Experimentally, CsAu (Pm-3m) has an optical gap of 2.6 eV (CsCl type, 298 K). rSCAN predicts that CsAu [Pm-3m] has a calculated bandgap energy of 1.21 eV.
HSEsol+SOC gives Cr4Al [I4/m] a calculated bandgap energy of 0.00 eV.
HSE predicts that RuAu7 [Fm-3m] (lattice fixed to that of RuIr7) has a calculated bandgap energy of 0.00 eV.
HSE predicts that CS2 [P-3m1] has a calculated bandgap energy of 0.00 eV.